r²SCAN with HSE06 band edges run on MgZn2Se3 (Cc), N on Se's site, site 4a at 0.37 0.41 0.12 (remark: further charges may be stable) finished: (0/−) defect level above the top of the valence band = 0.36 eV, (0/−) defect level below the bottom of the conduction band = 2.42 eV
r²SCAN with HSE06 band edges run on Ge1 O4 Sr2 (#33), Al-for-Ge substitution (Al_Ge), at (0.24, 0.72, 0.49), Wyckoff 4a finished: (+/0) defect level above the top of the valence band = 0.20 eV, (+/0) defect level below the bottom of the conduction band = 5.27 eV, (0/−) defect level above the top of the valence band = 1.44 eV, (0/−) defect level below the bottom of the conduction band = 4.03 eV
r²SCAN with HSE06 band edges run on B2 Ba2 Mg1 O6 (#166), K-for-Ba substitution (K_Ba) (remark: further charges may be stable) finished: (0/−) defect level above the top of the valence band = 0.93 eV, (0/−) defect level below the bottom of the conduction band = 5.67 eV
r²SCAN with HSE06 band edges run on As2 O7 Ti1 (#15), Ti-site vacancy (V_Ti) (remark: further charges may be stable) finished: (4+/2+) defect level above the top of the valence band = 1.29 eV, (4+/2+) defect level below the bottom of the conduction band = 3.29 eV, (2+/0) defect level above the top of the valence band = 1.93 eV, (2+/0) defect level below the bottom of the conduction band = 2.65 eV, (0/2−) defect level above the top of the valence band = 2.42 eV, (0/2−) defect level below the bottom of the conduction band = 2.17 eV
r²SCAN+rVV10 with HSE06 band edges run on Cl1 Ga1 Te1 (#58), Si-for-Ga substitution (Si_Ga) finished: (+/0) defect level above the top of the valence band = 2.02 eV, (+/0) defect level below the bottom of the conduction band = 1.00 eV, (0/−) defect level above the top of the valence band = 2.33 eV, (0/−) defect level below the bottom of the conduction band = 0.69 eV
r²SCAN with HSE06 band edges run on silver mercury gallium sulfide AgHg2GaS4 (#121), Si-for-Ga substitution (Si_Ga) finished: (+/0) defect level above the top of the valence band = 1.18 eV, (+/0) defect level below the bottom of the conduction band = 0.01 eV
r²SCAN+rVV10 with HSE06 band edges run on potassium cadmium antimonide KCdSb (#129), Sb-site vacancy (V_Sb) (remark: further charges may be stable) finished: (+/0) defect level above the top of the valence band = 0.36 eV, (+/0) defect level below the bottom of the conduction band = 0.01 eV
r²SCAN+rVV10 with HSE06 band edges run on barium gallium aluminum telluride BaGaAlTe4 (#125), Si-for-Al substitution (Si_Al) finished: (+/0) defect level above the top of the valence band = 1.46 eV, (+/0) defect level below the bottom of the conduction band = 0.21 eV
DD-RSH-CAM run on Ca1 Ge2 O5 (#55), antisite Ca on the Ge sublattice (Ca_Ge), 4h position, fractional coordinates 0.11, 0.65, 0.5 (remark: further charges may be stable) finished: (0/−) defect level above the top of the valence band = 2.22 eV, (0/−) defect level below the bottom of the conduction band = 4.21 eV, (−/2−) defect level above the top of the valence band = 3.13 eV, (−/2−) defect level below the bottom of the conduction band = 3.30 eV
DD-RSH-CAM run on Ge1 S3 Si1 (#14), Ga-for-Ge substitution (Ga_Ge) finished: (+/0) defect level above the top of the valence band = 1.55 eV, (+/0) defect level below the bottom of the conduction band = 1.72 eV, (0/−) defect level above the top of the valence band = 1.74 eV, (0/−) defect level below the bottom of the conduction band = 1.53 eV
DD-RSH-CAM run on ordered BeSiAs1.5P0.5 (#5), As-site vacancy (V_As), on the 4c site with fractional coordinates (0.25, 0.26, 0.77) finished: (+/0) defect level above the top of the valence band = 0.82 eV, (+/0) defect level below the bottom of the conduction band = 0.83 eV, (0/−) defect level above the top of the valence band = 1.41 eV, (0/−) defect level below the bottom of the conduction band = 0.24 eV
r²SCAN with HSE06 band edges run on barium scandium oxide Ba3Sc4O9 (#166), Sc-site vacancy (V_Sc), on the 6c site with fractional coordinates (0, 0, 0.28) (remark: further charges may be stable) finished: (3+/2+) defect level above the top of the valence band = 0.14 eV, (3+/2+) defect level below the bottom of the conduction band = 4.81 eV, (2+/+) defect level above the top of the valence band = 0.59 eV, (2+/+) defect level below the bottom of the conduction band = 4.36 eV, (+/3−) defect level above the top of the valence band = 1.26 eV, (+/3−) defect level below the bottom of the conduction band = 3.70 eV
DD-RSH-CAM run on NaGaO2 (Pna21), interstitial Na finished: (+/0) defect level above the top of the valence band = 6.82 eV, (+/0) defect level below the bottom of the conduction band = 0.13 eV
r²SCAN with HSE06 band edges run on double perovskite Ba2InTaO6, N-for-O substitution (N_O) finished: (3+/2+) defect level above the top of the valence band = 0.70 eV, (3+/2+) defect level below the bottom of the conduction band = 5.18 eV, (2+/+) defect level above the top of the valence band = 1.29 eV, (2+/+) defect level below the bottom of the conduction band = 4.59 eV, (+/0) defect level above the top of the valence band = 1.46 eV, (+/0) defect level below the bottom of the conduction band = 4.42 eV
r²SCAN+rVV10 with HSE06 band edges run on α-V2O5 (#59), interstitial O (O_i) (remark: further charges may be stable) finished: (0/2−) defect level above the top of the valence band = 2.63 eV, (0/2−) defect level below the bottom of the conduction band = 0.63 eV
r²SCAN+rVV10 with HSE06 band edges run on hexagonal GeSb4Te7 (P-3m1), Sb vacancy, site 2d at 1/3 2/3 0.15 finished: (0/−) defect level above the top of the valence band = 0.00 eV, (0/−) defect level below the bottom of the conduction band = 0.50 eV, (−/2−) defect level above the top of the valence band = 0.00 eV, (−/2−) defect level below the bottom of the conduction band = 0.50 eV, (2−/3−) defect level above the top of the valence band = 0.01 eV, (2−/3−) defect level below the bottom of the conduction band = 0.50 eV